When TaMoCo6 (P4/mmm) (+3% biaxial strain in the (001) plane) is calculated with DFT-PBE, the lattice parameter a is 3.717 Å, the unit-cell parameter c is 7.020 Å, the density is 10.79 g/cm^3, the mean nearest-neighbour distance is 2.539 Å, the shortest Ta–neighbor distance in the first coordination shell is 2.592 Å and the longest Ta bond length in the first coordination shell is 2.629 Å. When Si$_{2}$GeO$_{6}$ (#5) is calculated with DFT-PBEsol, the lattice parameter a is 8.656 Å, the lattice parameter b is 4.922 Å, the unit-cell parameter c is 5.522 Å, the density is 3.174 g/cm^3, the mean nearest-neighbour distance is 1.650 Å and the β angle of the conventional unit cell is 90.65 °. When FeCoPtNi (#25) is calculated with DFT-PBEsol, the lattice parameter a is 2.611 Å, the lattice parameter b is 3.506 Å, the unit-cell parameter c is 5.216 Å, the density is 12.82 g/cm^3 and the mean nearest-neighbour distance is 2.499 Å. When Zn$_{3}$S$_{2}$Se (#119) is calculated with DFT-r2SCAN, the lattice parameter a is 3.874 Å, the unit-cell parameter c is 16.45 Å, the density is 4.564 g/cm^3, the mean nearest-neighbour distance is 2.359 Å, the shortest Zn–neighbor distance in the first coordination shell is 2.345 Å and the longest Zn bond length in the first coordination shell is 2.430 Å. We ran DFT-PBE on RhCo (#187) (biaxially strained by -1% in the (0001) plane) and found that its lattice parameter a is 2.633 Å, its unit-cell parameter c is 4.225 Å, its density is 10.59 g/cm^3, its mean nearest-neighbour distance is 2.603 Å, its shortest Rh–neighbor distance in the first coordination shell is 2.603 Å and its longest Rh bond length in the first coordination shell is 2.633 Å. We ran DFT-PBE on Nb$_{3}$MoCo$_{8}$ (#115) (P = 6 GPa) and found that its lattice parameter a is 4.700 Å, its unit-cell parameter c is 6.648 Å, its density is 9.567 g/cm^3, its mean nearest-neighbour distance is 2.464 Å, its shortest Nb–neighbor distance in the first coordination shell is 2.689 Å and its longest Nb bond length in the first coordination shell is 2.919 Å. We ran DFT-PBE on Pr4NiIn (F-43m) and found that its lattice parameter a is 14.10 Å. When SrYCo$_{4}$C$_{4}$ (#22) is calculated with DFT-PBEsol, the lattice parameter a is 5.802 Å, the lattice parameter b is 8.634 Å, the unit-cell parameter c is 8.957 Å, the density is 6.814 g/cm^3, the mean nearest-neighbour distance is 2.053 Å and the shortest C–neighbor distance in the first coordination shell is 1.873 Å. We ran DFT-PBE on CdHfAs$_{2}$ (#160) (P = 1 GPa) and found that its lattice parameter a is 4.403 Å, its unit-cell parameter c is 20.04 Å, its density is 6.525 g/cm^3, its mean nearest-neighbour distance is 2.566 Å and its mean distance between the arsenic site and the 4 closest atoms is 2.638 Å. When InGaAl2Sb4 (#25) is calculated with DFT-PBEsol, the lattice parameter a is 4.415 Å, the lattice parameter b is 8.845 Å, the unit-cell parameter c is 6.216 Å, the density is 4.963 g/cm^3, the mean nearest-neighbour distance is 2.676 Å and the shortest Sb–neighbor distance in the first coordination shell is 2.644 Å. We ran DFT-PBEsol on rock-salt CsCl (Fm-3m) (+1% uniaxial strain along [111]) and found that its lattice parameter a is 6.906 Å, its density is 3.396 g/cm^3, its mean nearest-neighbour distance is 3.453 Å, its shortest Cs–neighbor distance in the first coordination shell is 3.453 Å, its longest Cs bond length in the first coordination shell is 3.453 Å and its ⟨ε$_{⊥}$⟩ is -0.383 %. Experimentally, unstrained CsCl (halite type, Fm-3m) has a density of 3.23 g/cm³ (high-temperature phase). Experimentally, unstrained CsCl (β, NaCl type, Fm-3m) has a = 6.94 Å. We ran DFT-PBE on SnGe2Si2 (R3m) (-3.6% biaxial strain in the (0001) plane) and found that its lattice parameter a is 3.926 Å. When Ru$_{5}$Ni (#187) is calculated with DFT-PBE, the lattice parameter a is 2.705 Å, the unit-cell parameter c is 12.67 Å, the density is 11.66 g/cm^3 and the mean nearest-neighbour distance is 2.612 Å. We ran PBE+D3(BJ) on 1T-HfS$_{2}$ (#164) (+1% uniaxial strain parallel to [11$\bar{2}$0]) and found that its lattice parameter a is 3.602 Å, its unit-cell parameter c is 5.746 Å, its density is 6.202 g/cm^3, its mean nearest-neighbour distance is 2.534 Å, its shortest S–neighbor distance in the first coordination shell is 2.534 Å and its longest S bond length in the first coordination shell is 2.542 Å. Measurements on unstrained HfS2 (P-3m1) find a = 3.635, c = 5.856 Å. Measurements on unstrained HfS2 (hexagonal, P-3m1) find a density of 6.03 g/cm³ (theoretical density). We ran DFT-PBEsol on ZrN (#194) (biaxially strained by -3% in the (0001) plane) and found that its lattice parameter a is 3.070 Å, its unit-cell parameter c is 5.533 Å, its density is 7.737 g/cm^3, its mean nearest-neighbour distance is 2.248 Å, its shortest N–neighbor distance in the first coordination shell is 2.248 Å and its longest N bond length in the first coordination shell is 2.248 Å. As measured, unstrained ZrN (B1, Fm-3m) has a density of 7.3 g/cm³ (X-ray). We ran rev-vdW-DF2 on GeSc$_{4}$Te$_{7}$ (#164) (biaxially strained by +0.8% in the (0001) plane) and found that its lattice parameter a is 4.161 Å, its unit-cell parameter c is 23.61 Å, its density is 5.375 g/cm^3, its mean nearest-neighbour distance is 2.894 Å, its shortest Te–neighbor distance in the first coordination shell is 2.842 Å and its longest Te bond length in the first coordination shell is 3.060 Å.